Simulation summary

When germanium carbide in #166 is calculated with PBEsol on HSE06 bands + SOC, the electron mobility in the ab plane at room temperature is 424.5 cm² V⁻¹ s⁻¹ and the μ$_e$ at room temperature (⊥ strained plane) is 424.5 cm² V⁻¹ s⁻¹. In experiments on Si0.25Ge0.75 (alloy, Fd-3m), the electron mobility is 370 cm²/(V s) (2.9e+16 carriers per cm³). We ran PBEsol on HSE06 bands + SOC on Ge3Si in P-4m2 and found that its electron mobility in the ab plane at room temperature is 14490 cm² V⁻¹ s⁻¹.